Simulation summary

With r2SCAN, we obtain for Cd1 In1 Mg2 (Fm-3m) an energy of formation of -0.10 eV per atom.
Calculations on Ba1 Ca1 Pt1 (Pnma) (non-spin-polarized) with r2SCAN yield an energy of formation of -0.70 eV per atom.